Sr4Sb2O (I4mm) | PBEsol (remark: doubtful: two programs disagree under PBEsol) | static permittivity: 23
Ba2H2O2ClBr (P3m1) | PBEsol | bulk modulus: 32 GPa
cubic Na3Sb (Fm-3m), -0.5% uniaxial strain along [001] | PBEsol | energy relative to the unstrained cell: 0.038 meV/atom | uniaxial stress, positive in tension: -0.047 GPa
Hf5Co3 (P4/mmm) | vdW-DF-cx | net moment: 0.1 μB/atom
SrNiSi (P4/nmm), -0.5% biaxial strain in the (001) plane | r2SCAN (remark: without LO-TO splitting) | top optical phonon: 362 cm-1
Ba3As2O8 (R-3m), lattice parameters set to Ba3Ta2O8 values | HSE06 | calculated smallest direct gap: 5.967 eV
In2SiSTe2 (P3m1) | LDA (remark: doubtful: it relaxed to a cell whose proportions differ from the given one's by over 8%) | density of states within about 0.2 eV of the Fermi level: 0.450 states/eV per atom
Nb4B2SnP (P-6m2) | r2SCAN | phonon-limited resistivity at 300 K: 26 μΩ cm
Ge3SSe2 (C2/c) | r2SCAN | lowest optical phonon at the zone centre (negative if imaginary): -131.9 cm⁻¹
Ti3Ru2Zn (P4/mmm) | PBEsol | lowest optical phonon at the zone centre (negative if imaginary): 111.1 cm⁻¹
ordered HfS1.25Se0.75 (Pm) | r2SCAN+rVV10 | energy of formation: -1.8 eV/atom
In3Ga4SbAs6 (Cm) | PET-OMat-S (machine-learned potential) | energy of formation: -0.2 eV/atom